DFT results

Task: estimate the r²SCAN result for Pd5MnMg4(1 1 0) [P4/mmm] (6.4-Å-thick slab) (remark: not the ground state).
Answer: net moment 0.44 μB per atom

Task: estimate the HSE result for Al3Rh2Fe(1 1 0) [P4/mmm] (8.3-Å-thick slab).
Answer: net moment 0.41 μB per atom